Calculated properties

PBEsol on HSE06 geometries predicts that a defect pair of a silver dopant on a zinc site and a magnesium dopant on a zinc site in ZnO (charge 0, spin 1/2, about C1 symmetry, nucleus: Ag with 4 O at 2.08 to 2.29 Å, part of the defect and with the most spin) has a net spin within the atom's Voronoi cell of 0.329 electrons.
r2SCAN+rVV10 gives the reaction SiCl4 → SiCl3* + Cl* (dissociative adsorption) on adsorbate-free anatase TiO₂(101) (1.16 nm² cell) (remark: this method missed its lab check on barriers; a barrierless path may exist) an activation energy from the adsorbed state of 0.29 eV, a barrier height measured from the separated reactants of -0.38 eV, a reverse activation energy of 1.25 eV and an overall kinetic barrier (largest E_later − E_earlier over all pairs of states) of 0.29 eV.
DFT-r2SCAN predicts that a defect pair of a hafnium dopant on an aluminum site and an yttrium dopant on an aluminum site in AlN (charge +1, atom: N with 2 Al at 1.88 Å, 1 Hf at 2.02 Å and 1 Y at 2.19 Å, 2.0 Å from the defect) has a net Bader charge on N in the ground state of -2.05 e and a Bader charge difference Δq of N (defective minus pristine crystal) of 0.35 e.
r2SCAN molecular dynamics predicts that the recoil ejection of Co from the surface of clean Co(0001) (kick 25° from the outward normal at a random open azimuth to the Co atom, which has 9 Co-Co bonds to the surface and is outermost, 0.63 nm² cell at 0 K, one trajectory after a recoil of 7.9 eV) has a magnetisation integrated within the Co's atomic spheres at t = 11.99 fs of 2.04 μ_B, a magnetisation integrated within the Co's atomic spheres at t = 23.29 fs of 2.16 μ_B, a magnetisation integrated within the Co's atomic spheres at t = 35.24 fs of 2.25 μ_B, a magnetisation integrated within the Co's atomic spheres at t = 48.07 fs of 2.29 μ_B, a magnetisation integrated within the Co's atomic spheres at t = 64.56 fs of 2.32 μ_B and a magnetisation integrated within the Co's atomic spheres at t = 80.36 fs of 2.38 μ_B.
r2SCAN+rVV10 predicts that the reaction H2S → SH* + H* (dissociative adsorption) on m-HfO₂(1̄11) surface, adsorbate-free (1.31 nm² cell) (remark: this method missed its lab check on barriers) has an activation energy from the adsorbed state of 0.01 eV, a barrier height measured from the separated reactants of -0.92 eV and a reverse activation energy of 0.44 eV.
rev-vdW-DF2 predicts that a bilayer of α-In2Se3-type Al2Se3 (fourfold side up) on α-In2Se3-type Al2Se3 (fourfold side down) sliding from AbBcA BcAaB to AbBcA CaBbC stacking (sites lettered from the bottom, anions in capitals) (remark: not checked against measurements) has a fixed lattice constant (a = a_monolayer) of 3.765 Å.
ωB97M-V//ωB97X-D3(BJ) predicts that gaseous Rh(CO)(thf) (name: carbonyl(tetrahydrofuran)rhodium) (remark: not checked against measurements; a ground state's spin is unsure) has an adiabatic IP of 6.55 eV.
PBEsol ΔSCF on r2SCAN geometries gives a defect pair of a chlorine dopant on an oxygen site and a germanium dopant on a zirconium site in m-ZrO₂ (charge -1, on the O site with 3 Zr at 2.05 to 2.16 Å, atom: Ge with 4 O at 1.92 to 2.32 Å and 1 Cl at 2.49 Å, part of the defect) (remark: such values missed their lab check) a Ge 2p core-level binding energy shift relative to substitutional Ge on the Zr site in charge state 0 of -1.63 eV.
DFT-PBEsol predicts that random substitution of aluminum by palladium in Al₃Sc [Pm3̄m] (2.9 per 100 lattice sites, or 4% of the Al sites) has a mass per unit volume of 3.33 g/cm^3 and a volumetric strain with respect to the ideal crystal with an equal number of sites (error bar of at least 0.5 percentage points) of -0.5 %.
DFT-r2SCAN gives F at the Σ11 (332)[11̄0] symmetric tilt grain boundary of fcc Cu (one solute atom per 1.20 nm²) (remark: only its sign was checked against measurements) a Δ(2γ_int) per solute atom in the Rice-Wang model, solute in the as-cleaved position (negative = embrittling) of -0.89 eV and a change in work of separation per unit area (solute left in its as-cleaved position) of -0.12 J/m2.
binary-encounter-Bethe (BEB) theory on G0W0 levels//ωB97X-D3(BJ) gives gaseous MoF5(NH2) (name: amidopentafluoromolybdenum) (remark: not checked against measurements) a σ_ion (total, electron impact, 12 eV) of 0.000570 Å², a σ_ion (total, electron impact, 15 eV) of 0.247 Å², a σ_ion (total, electron impact, 20 eV) of 2.13 Å², a σ_ion (total, electron impact, 30 eV) of 6.00 Å², a σ_ion (total, electron impact, 50 eV) of 10.1 Å² and a σ_ion (total, electron impact, 70 eV) of 11.8 Å².
HSE06 on r2SCAN geometries gives an O atom (bonded to 2 In and 1 Zn; 2.95 Å from the defect) at interstitial H (charge -1; as H on metal; nearest metals In at 1.8 Å, In at 1.9 Å, Zn at 2.6 Å, In at 3.2 Å and Zn at 3.5 Å) in amorphous In-Zn-O with In:Zn = 2:1 (remark: such values missed their lab check; a learned potential made the glass; usually not the lowest form at this charge) a ¹⁷O QCC (C_Q) of 3.74 MHz.
RPBE//rev-vdW-DF2 gives chd adsorbed on Ir(111) precovered with 2.9 CH2CHCH2 per nm² (1.03 nm² cell, chd: 1,3-cyclohexadiene) (remark: the same calculation in rev-vdW-DF2 missed its lab check on clean surfaces; the layer rearranges into a higher form than its reference, and a lower one may exist) an E_ads (negative if bound) of 0.76 eV and a weakening of adsorption relative to the clean surface (positive if weaker) of 1.57 eV.
LAK on r2SCAN geometries predicts that an O atom (bonded to 2 In and 2 Ga; 2.74 Å from the defect) at interstitial H (charge -1; as H on metal; nearest metals In at 1.8 Å, Ga at 2.3 Å, Ga at 2.5 Å, In at 3.0 Å and In at 3.1 Å) in amorphous In-Ga oxide (In:Ga = 1:2) (remark: such values missed their lab check; a learned potential made the glass; usually not the lowest form at this charge) has a ¹⁷O QCC (C_Q) of 1.95 MHz.
DFT-r2SCAN predicts that the Mo knock-on in MoS₂ (2H polytype, bonded to 6 S, 150-atom cell at 0 K, at r2SCAN+rVV10's lattice, kicked along [-1 0.73 0.27 -0.02], 55° from pointing at a bonded neighbour, on a line that passes 0.8 Å from the Mo atom 3.1 Å ahead, one trajectory after a recoil of 42.8 eV) (remark: not checked against measurements; run without spin, though a magnetic state lies lower) has a stored energy E_stored of the displacement damage after structural relaxation of 9.20 eV.
DFT-r2SCAN gives Ni migration by the vacancy mechanism in MoP [P-6m2] (on Mo's site, paired with a vacancy of Mo) (remark: this method missed its lab check) a diffusion activation energy at constant vacancy concentration of 3.63 eV.